At the RPBE level, the (001) surface of Pt6Cu5In [P2/m] shows an oxygen adsorption energy calculated with the RPBE functional of 1.243 eV, a RPBE E_ad(OOH) of 3.87 eV and a ΔE_O* − ΔE_OOH* from RPBE of -2.63 eV.